{"compound": "a free-standing (110) film of 4 cation layers cut from monoclinic (P21/c) HfO2", "system": "bare", "method": "HSE06 on r2SCAN+rVV10 geometries", "remark": "not checked against measurements", "surface energy per unit area (mean of both faces) [J/m^2]": 1.44, "energy above the bulk monoclinic (P21/c) polymorph [meV per cation]": 851.5, "absolute difference in E_vac between the top and bottom surfaces [eV]": 0.00}
{"compound": "freestanding Hf₀.₅Zr₀.₅O₂ membrane with (110) faces and 8 cation layers, derived from the monoclinic P21/c polymorph", "system": "Hf and Zr occupying alternate planes, +1.5% equibiaxial strain, adsorbate-free", "method": "one-shot HSE06 on r2SCAN+rVV10 orbitals and geometries", "remark": "not checked against measurements", "surface energy per unit area (mean of both faces, relative to the equally strained crystal) [J/m^2]": 1.40, "E − E_bulk(monoclinic P21/c, unstrained) [meV per cation]": 442.9, "relative energy of the identically strained bulk counterpart (unstrained monoclinic P21/c bulk taken as zero) [meV per cation]": 12.9}
{"compound": "a free-standing (001) film of 6 cation layers cut from tetragonal (P42/nmc) ZrO2", "system": "indexed on a 3.6 × 3.6 × 5.2 Å cell, with 1 × (O replaced by NH) on each face per 26 Å² cell", "method": "r2SCAN on r2SCAN+rVV10 geometries", "remark": "not checked against measurements", "surface energy per unit area (mean of both faces, relative to the crystal and free NH3 and H2O at 0 K) [J/m^2]": 2.08, "energy with respect to the bulk monoclinic (P21/c) phase and isolated NH₃ and H₂O molecules at 0 K [meV per cation]": 638.9, "relative energy of the parent bulk polymorph, referenced to bulk monoclinic P21/c [meV per cation]": 79.8, "E_sub per O replaced by NH (referenced to the clean slab, NH₃ consumed, H₂O formed, negative if favored) [eV]": 1.121}
{"compound": "a free-standing (010) film of 5 cation layers cut from brookite (Pbca) TiO2", "system": "indexed on a 9.2 × 5.4 × 5.1 Å cell, bare", "method": "PBEsol on r2SCAN+rVV10 geometries", "remark": "not checked against measurements", "surface energy per unit area (mean of both faces) [J/m^2]": 0.95, "absolute difference in E_vac between the top and bottom surfaces [eV]": 0.00}
{"compound": "isolated slab of 10 cation layers cleaved from bulk rutile SnO₂ (P42/mnm) along the (100) plane", "system": "clean slab", "method": "PBEsol on r2SCAN+rVV10 geometries", "remark": "not checked against measurements", "surface energy per unit area (mean of both faces) [J/m^2]": 1.26, "relative energy with respect to the bulk rutile phase (P42/mnm) [meV per cation]": 240.0, "absolute difference in E_vac between the top and bottom surfaces [eV]": 0.01}
{"compound": "a free-standing (110) film of 3 cation layers cut from zinc blende (F-43m) GaN", "system": "indexed on a 4.5 × 4.5 × 4.5 Å cell, bare", "method": "r2SCAN on r2SCAN+rVV10 geometries", "remark": "not checked against measurements", "surface energy per unit area (mean of both faces) [J/m^2]": 2.10, "energy difference ΔE relative to the bulk P63mc wurtzite polymorph [meV per cation]": 1266.5, "energy of the crystal that it was cut from relative to the bulk wurtzite (P63mc) phase [meV per cation]": 13.8, "absolute difference in E_vac between the top and bottom surfaces [eV]": 0.00}
{"compound": "freestanding corundum-type Al₂O₃ (α phase, R-3c) nanosheet with (0001) faces and a thickness of 8 cation layers", "system": "top and bottom surfaces each with 1 O swapped for as many NH per 20 Å², Miller indices of the 4.8 × 4.8 × 13.0 Å cell", "method": "one-shot HSE06 on r2SCAN+rVV10 orbitals and geometries", "remark": "not checked against measurements", "surface energy per unit area (mean of both faces, relative to the crystal and free NH3 and H2O at 0 K) [J/m^2]": 2.97, "energy relative to the bulk α (corundum, R-3c) phase and free NH3 and H2O at 0 K [meV per cation]": 452.7, "E_sub per O replaced by NH (referenced to the clean slab, NH₃ consumed, H₂O formed, negative if favored) [eV]": 1.494}
{"compound": "freestanding 3-cation-layer (100) slab cleaved from bulk C2/m β-Ga₂O₃", "system": "clean slab, indexed to a 12.2 × 3.0 × 5.8 Å bulk cell", "method": "r2SCAN on r2SCAN+rVV10 geometries", "remark": "not checked against measurements", "surface energy per unit area (mean of both faces) [J/m^2]": 0.93, "energy relative to the bulk β (C2/m) phase [meV per cation]": 342.9, "absolute difference in E_vac between the top and bottom surfaces [eV]": 2.07}